| Formula | Case | Functional | Remark | Ru 3d5/2 core-level shift with respect to the substrate line [eV] |
|---|---|---|---|---|
| clean RuAl(110) slab | surface Ru atom (bonded to 6 Al and 4 Ru, and to Cl and Hf of the adsorbate; 0.2 Å above the adsorbate-free surface's top heavy atom) beside reacted HfCl4 (split into Cl3Hf (on Al and Ru) and Cl (on Al and Ru)), 1.00 nm⁻² coverage | PBEsol ΔSCF on r2SCAN+rVV10 geometries | its lab check passed, but had no case like this; other products may be lower | 0.15 |